corundum-type Ti2O3 (R-3c) / HSE06, on r2SCAN's cells / HSE06 gap's slope with the logarithm of the volume 1.73 eV / HSE06 gap's slope with pressure -7.5 meV per GPa